First-principles data

ZrSe$_2$ (zirconium diselenide), two-dimensional (2D) nanosheet
functional: r²SCAN
calculated E$_{gap}$: 0.90 eV